DFT results

Zn4Fe4Rh3SbO16 (C2/m) by HSE06 → ΔEf -1.45 eV per atom
LNO327 (Cmcm) by r2SCAN → ΔEf -2.78 eV per atom
Ag8Al7IrO16 (P-3m1) by r2SCAN → ΔEf -1.97 eV per atom
Ti16MnC8As7 (P-6m2) by r2SCAN → ΔEf -0.93 eV per atom
Fe2VSe3 (P21/c) by HSE06 → ΔEf -0.77 eV per atom
Ni2GaO4 (Fd-3m) by PBEsol → ΔEf -1.17 eV per atom
manganochromite (manganese(II) chromite) by r2SCAN+U → ΔEf -2.34 eV per atom
La2Cu3 (Cmcm) by r2SCAN → ΔEf -0.17 eV per atom
Hf7Te (Fm-3m) by r2SCAN → ΔEf -0.08 eV per atom
Bi3Se2S2 (C2/m) by r2SCAN+rVV10 → ΔEf -0.29 eV per atom
Cu4ZrS4 (I-42m) by r2SCAN+rVV10 → ΔEf -0.69 eV per atom
Ba3Fe3N5 (P-1) by r2SCAN → ΔEf -0.56 eV per atom
Ac2SnTe (I41/amd) by r2SCAN → ΔEf -1.41 eV per atom
BeCdSi2As4 (I-4) by r2SCAN → ΔEf -0.21 eV per atom
LiMgPdSb (F-43m) by r2SCAN → ΔEf -0.61 eV per atom
orthorhombic Sm(CO3)(OH) (P212121) by r2SCAN → ΔEf -2.34 eV per atom
Zr2ZnAl3 (R-3m) by r2SCAN → ΔEf -0.58 eV per atom
LaCu6 (P21/c) by r2SCAN → ΔEf -0.11 eV per atom
Li2BaGeO4 (I-42m) by HSE06+D3 → ΔEf -2.36 eV per atom
ordered ZnTe0.2Se0.8 (I-4m2) by r2SCAN → ΔEf -0.78 eV per atom
CaZn7Ge8Te8O48 (P312) by r2SCANh → ΔEf -1.50 eV per atom
Hf2Ag (I4/mmm) by r2SCAN → ΔEf -0.10 eV per atom
Pb2Ti3O8 (C2/m) by HSE06 → ΔEf -2.56 eV per atom
Pb15SnTe16 (Im-3m) by HSEsol → ΔEf -0.43 eV per atom